Computed values

When the ligand transfer F* + SiF2Cl2 → Cl* + SiF3Cl, which hands Cl to a top La atom (originally bonded to 9 F) on LaF3 surface with (0001) orientation (1.33 nm² surface cell) is calculated with RPBE//r2SCAN+rVV10 (remark: r2SCAN+rVV10 missed its lab check on barriers; a higher saddle may lie on the way; a more strongly bound state lies off this path; other bonds change too), the max_(i<j) (E_j − E_i) along the reaction path, including desorption is 0.58 eV.
When the polar Pca2₁ phase of HfO2 with 6.25 cat.% Ca and compensating vacancies on 3.12% of O sites ((111) film, equibiaxial strain -2%, one SQS realization (Hf30Ca2O62), lowest unconstrained path found for polarization switching in 32 f.u.) is calculated with HSE06 on r2SCAN+rVV10 geometries, the calculated energy gap (at the transition state) is 5.5 eV.
We ran rev-vdW-DF2//r2SCAN+rVV10 on the etch step *WBr4 + *Br → WBr5(g) (the W is an adatom, and takes Br from the terrace) on W(110) with 0.9 Br per nm² on its terrace (1.13 nm² cell) (remark: not checked against measurements; the open-shell product is less sure) and found that its reaction energy with the separated products as the final state is 7.23 eV.
We ran r²SCAN on an In atom (neighbours O at 2.15, 2.15, 2.16, 2.19, 2.25 and 2.27 Å; nearest metal Ga at 3.24 Å; 3.62 Å from the defect) at an O vacancy with one H 3.4 Å away (charge 0; as H on metal; the missing O was bonded to 3 In and 1 Ga; the metals nearest to the vacant site are In at 1.6 Å, Ga at 2.2 Å, In at 2.3 Å, In at 3.3 Å and Ga at 3.6 Å) in amorphous In-Ga-O with In:Ga = 1:1 (remark: a learned potential made the glass; this form is never the stable one in HSE06) and found that its s-like net spin within the atom's PAW radius is 0.001 electrons, its p contribution to the atom's net spin in its projector augmented-wave (PAW) sphere is 0.001 electrons and its n_d↑ − n_d↓ in the atom's PAW sphere is 0.001 electrons.
When gaseous Mo(PF3)2 (name: bis(trifluorophosphine)molybdenum) is calculated with G0W0@ωB97X-D3(BJ)//ωB97X-D3(BJ) (remark: not checked against measurements; a ground state's spin is unsure), the IE of occupied level 13, numbered from the top with degenerate levels merged is 18.1 eV, the IE of occupied level 14, numbered from the top with degenerate levels merged is 18.6 eV, the IE of occupied level 15, numbered from the top with degenerate levels merged is 21.8 eV, the IE of occupied level 16, numbered from the top with degenerate levels merged is 37.4 eV and the IE of occupied level 17, numbered from the top with degenerate levels merged is 38.9 eV.
When an O atom (bonded to 1 In, 1 Ga and 1 Zn; to 1 In, 1 Ga and 2 Zn without the defect; 3.32 Å from the defect) at an O vacancy (charge +2; the missing O was bonded to 3 In; nearest metals In at 2.3 Å, In at 2.5 Å, In at 2.8 Å, In at 3.0 Å and In at 3.1 Å) in non-crystalline In–Ga–Zn oxide with [In]:[Ga]:[Zn] = 4:1:1 is calculated with r²SCAN (remark: such values missed their lab check; a learned potential made the glass), the ¹⁷O quadrupole coupling C_Q (eQV_zz/h) is 3.40 MHz and the EFG asymmetry parameter η is 0.70.
We ran PBE0-D3(BJ)//ωB97X-D3(BJ) on the gas-phase protolysis Rh(NH2)F5 + NH3 → Rh(NH2)2F4 + HF (remark: the same calculation in ωB97M-V missed its lab check on activation energies; spin-contaminated) and found that its Δ‡H at 298 K (quartet path, vs. separated reactants) is -11.2 kJ/mol.
We ran LDA on r2SCAN+rVV10 geometries on a polar Pca2_1 Hf0.5Zr0.5O2(001) slab between the (111) faces of two copper electrodes shorted together (single-domain ordered-alloy film of 8 cation layers, abrupt interfaces, fcc-Cu coherently strained to the film, cubic fluorite as the polarization reference) (remark: the same calculation in r2SCAN+rVV10 missed its lab check; includes any change in the interface's bonding) and found that its change in electron Schottky barrier height on polarization reversal (P away from minus toward the electrode) is -0.79 eV.